Calculated properties

We ran r2SCAN on cubic KCdF3 [Pm-3m] (at 12 GPa) and found that its average electron effective mass is 0.47 m_e.
We ran rev-vdW-DF2 on ordered W0.5Mo0.5Te2 [Cc, no. 9] (remark: doubtful) and found that its average electron effective mass is 0.49 m_e.
When SnGeCO [R3m] is calculated with revPBE, the average electron effective mass is 0.25 m_e.
We ran PBEsol on paraelectric LiNbO3 [R-3c] (at 5 GPa) and found that its average electron effective mass is 0.59 m_e.
When Mg2Cd2Se3Te [P3m1] is calculated with TASK, the average electron effective mass is 0.22 m_e.
When a nanosheet of ordered GeTe0.5Se0.5 (uniaxially strained by +2% along a shortest lattice vector, transverse dimensions unchanged) is calculated with PBE (remark: doubtful: the k-points may have missed a band edge, or a crossing of bands), the average electron effective mass is 0.29 m_e.
When rock-salt MgO ([111] axis strained uniaxially by +1.5%) is calculated with PBEsol+D3(BJ), the average electron effective mass is 0.34 m_e.
We ran SCAN on Sc2YN3 [P2/m, no. 10] (remark: doubtful) and found that its average electron effective mass is 0.23 m_e.